{"formula": "Ti4MnSe8", "sg": "F-43m", "xc": "r2SCAN meta-GGA", "net magnetization [μB per atom]": 0.5}
{"formula": "orthorhombic Ca2Pt4GaSi3", "sg": "No. 21", "case": "As substituting for Si (5-fold site), 1 out of 9", "xc": "DFT (PBEsol)", "lattice parameter a [angstrom]": 6.108, "b [angstrom]": 5.693, "c-axis lattice parameter [angstrom]": 10.08, "avg. dopant–NN distance (5 neighbors) [angstrom]": 2.585, "change in average atomic volume [%]": 0.554}